{"formula": "Sr2MnSi2O7", "sg": "P-421m", "xc": "r2SCAN+U", "largest atomic moment [μB]": 4.05, "magnetisation [T]": 0.00, "lead of parallel spins over the best other order [meV per magnetic atom]": -2}
{"formula": "Fe1 Mn1 Nb2 Si2", "sg": "#11", "xc": "DFT (r2SCAN)", "largest atomic moment [μB]": 2.50, "magnetisation [T]": 0.00, "size of the spin polarisation at Fermi level [%]": 13, "lead of parallel spins over the best other order [meV per magnetic atom]": -38}